Simulation summary

Compound	Space group	Case	Functional	Remark	Highest optical phonon frequency at Γ [cm^-1]
Pb2ZrSnO6	Amm2	-	MACE-MPA-0 (machine-learned potential)	without LO-TO splitting	705
TaPtS₄	-	2D sheet, +4.5% biaxial strain in its plane	r2SCAN	without LO-TO splitting	326